Calculations on Ba3In2MoO9 (Immm, orthorhombic) with DFT (r2SCAN) yield an electron effective mass of 3.00 m_0.